crystal	symmetry	case	functional	remark	result
WTeO6	R-3	under biaxial strain of +3% in the (0001) plane, other dimensions fixed	HSE06@PBE	-	calculated minimum direct band gap 2.926 eV
scandium aluminum nitride (ScAlN2)	P3m1	constrained to the GaAlN2 lattice	PBE0	-	calculated minimum direct band gap 5.050 eV
Si5Ge3	P-43m	at 1.5 GPa	r2SCAN	-	lowest zone-centre optic mode frequency (negative when imaginary) 106.2 1/cm
manganese tantalum oxide (Mn2Ta2O7)	Fd-3m	without spin polarization	PBEsol	-	energy difference ΔE with respect to the ferromagnetically initialised state 2993 meV per Mn atom
MnSO4	Cmcm	biaxially strained by -0.75% in the (100) plane	LDA	-	magnetic moment per atom 0.83 μ_B/atom
thulium cobalt boride (TmCo4B)	P6/mmm	-	PBE	-	formation energy from the elements -0.32 eV atom⁻¹
zinc indium gallium oxide (Zn2InGaO5)	P63/mmc	biaxially strained by +3% in the (0001) plane	PBEsol	-	orientationally averaged effective hole mass (harmonic average) 2.895 m0; strain energy per atom 15.27 meV/atom; mean in-plane normal stress in the tension-positive convention 6.694 GPa
tungsten molybdenum oxide (WMoO6)	P4/n	-2% uniaxial deformation along [100]	PBEsol	doubtful	electron effective mass m* 0.26 m0